orthorhombic BaCaGe (No. 62), CB electrons | HSE06 + spin-orbit coupling | Seebeck coefficient at 900 K (doping 1e+18 per cm³): -305 μV/K | Seebeck coefficient at 900 K (doping 1e+19 per cm³): -328 μV/K | Seebeck coefficient at 900 K (doping 1e+20 per cm³): -171 μV/K | Seebeck coefficient at 900 K (doping 1e+21 per cm³): -78 μV/K
Mn2SnO4 (Imma), at 600 K | r²SCAN+U | frequency below which heat is carried (50%): 58 cm-1 | frequency below which heat is carried (90%): 159 cm-1
monoclinic ordered SiSe1.5S0.5 (No. 8), CB electrons | HSE06 + spin-orbit coupling | Seebeck coefficient at 300 K (doping 1e+18 per cm³): -485 μV/K | Seebeck coefficient at 300 K (doping 1e+19 per cm³): -290 μV/K | Seebeck coefficient at 300 K (doping 1e+20 per cm³): -116 μV/K | Seebeck coefficient at 300 K (doping 1e+21 per cm³): -32 μV/K
monoclinic Zn2Pd3O8 (No. 12) | r2SCAN | static permittivity: 13.1
rhombohedral ScRhF6 (No. 148), CB electrons | PBEsol on HSE06 bands (remark: The power factor isn't converged with the carriers' mesh of wavevectors; At their thermal speed the carriers would travel less than 0.5 nm between collisions, so transport in bands, which the calculation assumes, doesn't hold) | drift mobility at 300 K (a): 5.1 cm²/(V s) | drift mobility at 300 K (c): 5.9 cm²/(V s)
TiRuAl2 (F-43m) | r2SCAN | largest shear thickness coupling k2: 0.2 % | largest clamped film e31f: 0.33 C/m² | largest harvesting figure: 0.22 GPa
monoclinic Mg2HfTiN4 (No. 10), holes | HSE06 + spin-orbit coupling | highest power factor over relaxation time (300 K): 13 ×10¹⁰ W/(m K² s) | highest power factor over relaxation time (600 K): 42 ×10¹⁰ W/(m K² s) | highest power factor over relaxation time (900 K): 73 ×10¹⁰ W/(m K² s)
orthorhombic ordered BaSe0.2S0.8 (No. 71) | r²SCAN+rVV10 | energy above hull: 4 meV/atom | cohesive energy: 5.05 eV/atom | density: 4.45 g/cm³
Sn3F8 (P21/c) | r²SCAN+rVV10 | vibrational free energy (50 K): 44 meV/atom | vibrational free energy (100 K): 41 meV/atom | vibrational free energy (200 K): 24 meV/atom | vibrational free energy (298 K): -1 meV/atom | vibrational free energy (600 K): -120 meV/atom | vibrational free energy (1000 K): -336 meV/atom
rhombohedral Ag3AuO2 (No. 166) | r2SCAN | strongest infrared line: 551 cm-1 | strongest infrared line's intensity: 711 km/mol | total infrared intensity: 1252 km/mol | highest polar longitudinal frequency: 591 cm-1
C15 LaIr2 | PBEsol + spin-orbit coupling | phonon-limited resistivity at 300 K: 120.0 μΩ cm
BaMg2BiSb (P3m1) | r²SCAN+rVV10 and r²SCAN (remark: signs depend on the cell's orientation) | piezoelectric stress coefficient (e15): 0.01 C/m² | piezoelectric stress coefficient (e22): 0.00 C/m² | piezoelectric stress coefficient (e31): -0.01 C/m² | piezoelectric stress coefficient (e33): 0.00 C/m²
BaSe2S (P-421m) | r²SCAN + spin-orbit coupling (remark: The undoped crystal's own electrons and holes change the coefficient by 10 μV/K or more up to 10¹⁸ per cm³ at 900 K, and the second set's often at heavier doping and lower temperature too. Those values hang on the gap, and on giving electrons and holes the same relaxation time. r2SCAN usually makes a gap too narrow. HSE06 gives these bands a gap of 1.86 eV) | undoped carriers of each sign (600 K): 6.6e+14 per cm³ | undoped carriers of each sign (900 K): 9e+16 per cm³
pyrochlore Lu2Mn2O7 | HSE06 | electronic permittivity: 6.15 | refractive index: 2.48 | birefringence: 0.000 | reflectance below the gap: 0.181 | electronic polarisability: 17.8 Å³ per formula unit
Al2S3 (R-3c) | r2SCAN | rms displacement at 298 K (Al, c): 0.083 Å | rms displacement at 298 K (Al, perpendicular to c): 0.079 Å | rms displacement at 298 K (S, c): 0.076 Å | rms displacement at 298 K (S, perpendicular to c): 0.072 Å
Al(SO4)(OH) (C2/c), holes | HSE06 + spin-orbit coupling | highest power factor over relaxation time (300 K): 18 ×10¹⁰ W/(m K² s) | highest power factor over relaxation time (600 K): 29 ×10¹⁰ W/(m K² s) | highest power factor over relaxation time (900 K): 34 ×10¹⁰ W/(m K² s)